Formula; Space group; System; Functional; Remark; Result
amorphous phase of In-Ga-Zn-O with 5:1:6 cation stoichiometry; -; "In atom (bonded to 5 O; 3.86 Å from the defect) at an O vacancy (charge 0; the missing O was bonded to 1 In and 3 Zn; nearest metals In at 1.5 Å, Zn at 1.8 Å, Zn at 1.9 Å, Zn at 2.6 Å and Zn at 3.0 Å)"; DFT-r2SCAN; "such values missed their lab check, which had only other elements; a learned potential made the glass"; "¹¹⁵In NQCC (C_Q) 257 MHz; electric-field-gradient (EFG) asymmetry η 0.42"
4H-SiC; P63mc; Ag on Si's site, in its lowest form at each charge; DD-r2SCAN; not checked against measurements; "relaxation volume ΔV_rel of the 0 charge state 8.9 Å³; dE_f/dε for biaxial strain in the (001) plane, tension positive, q = 0 -234 meV/%; strain derivative of the defect formation energy under uniaxial tension along [100], charge state 0 -93 meV/%"
Ge(100)-(2×1):H with one H per dimer atom; -; etch step (*Ge)2(*GeH)GeH + NH3(g) → (*Ge)2GeH(NH2) + *GeH2 (NH3 breaking the Ge-Ge dimer bond), 1.28 nm² cell; RPBE//r2SCAN+rVV10; not checked against measurements; "ΔE_ads prior to reaction (< 0 when bound) 0.08 eV; relative energy of the product (separated reactants = 0) 0.79 eV; reaction energy ΔE at the best site identified (product minus isolated reactants) 0.70 eV"
wurtzite aluminum nitride; P63mc; O in an interstitial position (O_{i}), charge 0, Cs symmetry, local vibrational mode: the only one; PBEsol at r2SCAN's lattice; -; wave number within the harmonic approximation 1029 cm-1